Calculated properties

We ran revPBE on A15 V3Pt in Pm-3n and found that its density of states within about 0.2 eV of the Fermi energy is 1.384 states/eV per atom.
We ran PBE on the molybdenum tantalum vanadium oxide MoTa2VO8 in Cm ((001) plane strained biaxially by +0.5%) and found that its density of states within about 0.4 eV of the Fermi energy is 0.306 states/eV per atom, its spin polarization around the Fermi energy is -5.44 %, its largest atomic spin magnetic moment is 1.522 μB, its E(ε) − E(0) is 0.584 meV per atom and its direction-averaged in-plane stress σ_ip (positive for tension) is 1.102 GPa.